formula & symmetry & system & method & volume [Å3/atom] \\
\hline
VMo$_3$S$_7$Se & #8 & [001] axis strained uniaxially by -1% & HSE06+D3(BJ) & 16.5 \\